DFT results

## RuAl (CsCl prototype), Σ5 (310)[001] symmetric tilt GB, Mg on Ru site, solute at the most compressed Ru site of the GB, 1 atom per 0.84 nm²
r²SCAN results
remark: not checked against measurements
impurity segregation energy with respect to a substitutional lattice site in bulk RuAl (negative if bound): 0.99 eV